Task: estimate the r²SCAN+rVV10 result for the band of the Ge-H stretch of GeH2 bonded to two Si (the lower in wavenumber of 2 such; one mode per cell) at the reacting site before the step Cl* + H* → HCl(g) (with one atom from each of two neighbouring top atoms that aren't dimerised (GeH-Cl and GeH-H); each site atom also has an outer H) on otherwise H-covered Si(001)-2×1 (2.4 nm² cell) (remark: not checked against measurements; this method's intensities are noisy on Si and Ge, and weak ones by twofold or more).
Answer: integrated IR absorption intensity per cell, polarised along the surface normal 4.3 km/mol

Task: estimate the DFT-PBEsol result for the band of the O-H stretch of hydrogen-bonded OH bonded to Si (the higher in wavenumber of 2 such; one mode per cell) at the reacting site after the step O-H* + Mo(NtBu)2(NMe2)2 → O-Mo(NtBu)2(NMe2)* + HNMe2 on (101)-oriented alpha-cristobalite SiO$_2$ with 4.9 Q3 Si-OH surface sites per nm² (supercell cross-section 1.6 nm²) (remark: not checked against measurements; the product may have lower forms).
Answer: integrated IR absorption intensity per cell, polarised along the surface normal 19 km/mol